DFT-r2SCAN gives W2RuCu (No. 139) (constrained to the Ta2RuCu lattice) a D(E) averaged from about 0.2 eV below to about 0.2 eV above EF of 0.917 states/eV per atom, an average vF of 3.566 10⁵ m/s, a direction-averaged Drude plasma frequency of 5.078 eV, an in-plane Drude plasma frequency of 5.228 eV, a free-carrier plasma energy in the c direction of 4.766 eV and a direction-averaged ρλ of 9.048 10⁻¹⁶ Ω m².
BLYP predicts that TaNbCN (P3m1) (on the lattice of TaMoCN) has a D(E) averaged from about 0.2 eV below to about 0.2 eV above EF of 0.515 states/eV per atom and an average vF of 4.041 10⁵ m/s.
DFT-PBEsol predicts that AlB2-type VB2 (P6/mmm) has a D(E) averaged from about 0.2 eV below to about 0.2 eV above EF of 0.391 states/eV per atom, an average vF of 5.034 10⁵ m/s, a direction-averaged Drude plasma frequency of 6.128 eV, an in-plane Drude plasma frequency of 5.866 eV, a free-carrier plasma energy in the c direction of 6.619 eV and a direction-averaged ρλ of 7.148 10⁻¹⁶ Ω m².
DFT-r2SCAN predicts that L12 LuPt3 (Pm-3m) has a D(E) averaged from about 0.2 eV below to about 0.2 eV above EF of 0.675 states/eV per atom and an average vF of 4.148 10⁵ m/s.